Simulation summary

r2SCAN run on NbPdSi (niobium palladium silicide) (space group Pnma, orthorhombic) finished: maximum first-shell bond length around palladium = 2.499 Å
PBEsol run on MnFe8Pd2Ni (space group Pmm2), +1.2% uniaxial strain along [001] (remark: doubtful) finished: maximum first-shell bond length around palladium = 2.630 Å, mean transverse normal strain = -0.393 %
r2SCAN run on Ba-Ag-Pd compound BaAg₂Pd (space group Cmcm, orthorhombic), -0.8% biaxial strain parallel to (100) finished: maximum first-shell bond length around palladium = 3.326 Å, out-of-plane strain ε⊥ for the (100) orientation = 0.602 %
r2SCAN run on PdInF6 (space group P-1), +1.2% uniaxial strain along [100] finished: maximum first-shell bond length around palladium = 2.137 Å, mean transverse normal strain = -0.264 %
r²SCAN+rVV10 run on PdNb₂Te₆ (palladium niobium telluride) (space group C2/m, monoclinic), -3% [010] uniaxial strain finished: maximum first-shell bond length around palladium = 2.647 Å, mean transverse normal strain = 0.659 %
PBEsol run on Mn-Fe-Pt-Pd compound MnFe₁₁Pt₂Pd₂ (space group Amm2, orthorhombic), -0.8% biaxial strain parallel to (100) finished: maximum first-shell bond length around palladium = 2.665 Å, out-of-plane strain ε⊥ for the (100) orientation = 1.052 %
r2SCAN run on PtPdV6Si4 (space group Pm), -3% uniaxial strain along [010] finished: maximum first-shell bond length around palladium = 2.971 Å, mean transverse normal strain = 1.645 %
PBEsol run on Co3Pd4Ni (space group Pmm2), +0.5% uniaxial strain along [010] finished: maximum first-shell bond length around palladium = 2.686 Å, mean transverse normal strain = -0.147 %
r2SCAN run on Pt-Pd compound PtPd₇ (space group Cmmm, orthorhombic) finished: maximum first-shell bond length around palladium = 2.773 Å
r2SCAN run on Y-Pt-Pd compound Y₂Pt₃Pd₃ (space group Pmmm, orthorhombic), +2% biaxial strain parallel to (001) finished: maximum first-shell bond length around palladium = 2.941 Å, out-of-plane strain ε⊥ for the (001) orientation = -2.488 %
r2SCAN run on BaPd₂S₄ (barium palladium sulfide) (space group P2₁/m, monoclinic), -0.8% biaxial strain parallel to (001) finished: maximum first-shell bond length around palladium = 2.347 Å, out-of-plane strain ε⊥ for the (001) orientation = 0.957 %
r2SCAN run on Pd-Sn compound Pd₈Sn₃ (space group C2/m, monoclinic), +4.5% [100] uniaxial strain finished: maximum first-shell bond length around palladium = 2.944 Å, mean transverse normal strain = -1.887 %
r2SCAN run on Ag-Pd-Sn compound Ag₃Pd₂Sn (space group C2, monoclinic), at a pressure of 5 GPa finished: maximum first-shell bond length around palladium = 2.910 Å, dilatation ΔV/V = -3.675 %
PBEsol run on Fe-Co-Pd compound Fe₃Co₄Pd (space group Pm, monoclinic), -0.75% biaxial strain parallel to (001) finished: maximum first-shell bond length around palladium = 3.082 Å, out-of-plane strain ε⊥ for the (001) orientation = 1.182 %
r2SCAN run on CaCu3PdZn2 (space group Fmm2), -0.8% biaxial strain in the (001) plane finished: maximum first-shell bond length around palladium = 3.039 Å, out-of-plane strain ε⊥ for the (001) orientation = 0.740 %
r²SCAN+rVV10 run on HfPd₂Se₆ (hafnium palladium selenide) (space group C2/m, monoclinic), -1% biaxial strain parallel to (010) finished: maximum first-shell bond length around palladium = 2.555 Å, out-of-plane strain ε⊥ for the (010) orientation = 0.384 %
r2SCAN run on Pd-Pt compound PdPt₄ (space group C2/m, monoclinic), +0.5% [010] uniaxial strain finished: maximum first-shell bond length around palladium = 2.794 Å, mean transverse normal strain = -0.202 %
r2SCAN run on PdAg₂Se (palladium silver selenide) (space group Cmcm, orthorhombic) finished: maximum first-shell bond length around palladium = 2.436 Å
PBEsol run on Fe-Pd-Ni compound FePd₆Ni₂ (space group Fmmm, orthorhombic) finished: maximum first-shell bond length around palladium = 2.791 Å
r2SCAN run on MnP-type palladium monogermanide (space group Pnma, orthorhombic), -1.2% biaxial strain parallel to (001) finished: maximum first-shell bond length around palladium = 2.997 Å, out-of-plane strain ε⊥ for the (001) orientation = 1.361 %
r2SCAN run on V-Pd-Au compound VPdAu (space group Pmmm, orthorhombic), -2% [001] uniaxial strain finished: maximum first-shell bond length around palladium = 2.808 Å, mean transverse normal strain = 0.660 %
r2SCAN run on BaPdRhGe₂ (barium palladium rhodium germanide) (space group F222, orthorhombic), at a pressure of 1.5 GPa finished: maximum first-shell bond length around palladium = 2.506 Å, dilatation ΔV/V = -2.573 %
r²SCAN+D3(BJ) run on C₂₂H₁₈Cl₂N₂Pd (space group P1̄, triclinic), at a pressure of 2 GPa finished: maximum first-shell bond length around palladium = 2.011 Å, dilatation ΔV/V = -10.15 %
r2SCAN run on NiPd4In (space group Cmmm), at 6 GPa finished: maximum first-shell bond length around palladium = 2.797 Å, dilatation ΔV/V = -3.266 %